Simulation summary

LaGa3Al (I4mm, tetragonal), (1 0 0) face, 6.7-Å-thick slab | r2SCAN+SOC | work function φ: 4.0 eV